Q: What does PET-MAD-S 1.6 (machine-learned potential) give for ScTaMo4 (F-43m)?
A: The ΔH_f is -0.04 eV per atom.

Task: estimate the r²SCAN+SOC result for Ba2HfTiRh2As4 (C222).
Answer: ΔH_f -1.12 eV per atom

Q: What does DFT (r2SCAN) give for Hf2TaN2 (R-3m)?
A: The ΔH_f is -1.25 eV per atom.

Q: What does DFT (r2SCAN) give for MgZn3Se3Te (Cm)?
A: The ΔH_f is -0.89 eV per atom.

Q: What does DFT (r2SCAN) give for Cs2PbBrI3 (Immm)?
A: The ΔH_f is -1.56 eV per atom.

Q: What does DFT (PBEsol) give for Li4SSe (P4/mmm)?
A: The ΔH_f is -1.31 eV per atom.

Task: estimate the PET-OMat-S+D3(BJ) (machine-learned potential) result for InAl3Sb4 (I-42m).
Answer: ΔH_f -0.05 eV per atom

Q: What does DFT (PBEsol) give for Sr2Sn3O8 (C2/m)?
A: The ΔH_f is -2.19 eV per atom.

Q: What does DFT (r2SCAN) give for Zr3Ga (Pm-3n)?
A: The ΔH_f is -0.33 eV per atom.

Task: estimate the DFT (LDA) result for MoTiSiGe3 (C2) (remark: doubtful: it includes the strain energy of another functional's geometry).
Answer: ΔH_f -0.39 eV per atom

Task: estimate the PBEsol+D3(BJ) result for Bi4SSeTe4 (Cm).
Answer: ΔH_f -0.30 eV per atom

Task: estimate the DFT (LDA) result for sodium oxide (Na2O) (Pnma) (remark: doubtful: it includes the strain energy of another functional's geometry).
Answer: ΔH_f -1.39 eV per atom
Measurements on Na2O (α, cubic) find a formation enthalpy of -418 kJ/mol (298 K).